We ran r2SCAN0 on Mg2BeF6 (No. 162) and found that its calculated electronic band gap is 11.30 eV.
We ran HSE06 on CsLiNb2O6 (P-3) and found that its calculated minimum direct band gap is 5.49 eV.